MS0 predicts that Ga-site Cd (Cd_Ga) (next to 6 Mg and 3 Sc) in MgScGa in No. 157 (1 in every 9 substituted) has a density of states within about 0.4 eV of the Fermi level of 0.372 states/eV per atom.
optB88-vdW gives TaW4N5 in No. 8 a density of states within about 0.4 eV of the Fermi level of 0.466 states/eV per atom.